* CuAl (space group C2/m), F at a vacancy of Cu near Cu on Al's site, replacing one 2d Al atom, cell with β = 125°: r2SCAN meta-GGA (remark: not checked against measurements) formation energy relative to that of off-center F on Al's site, at the 2d Al site -0.71 eV